When F diffusion along the Σ9 (221)[1-10] symmetric tilt grain boundary in fcc Ir is calculated with DFT-PBEsol (remark: the same calculation in r2SCAN missed its lab check), the E_segr vs the solute in its ground-state site in bulk Ir (<0 = bound) is -1.74 eV.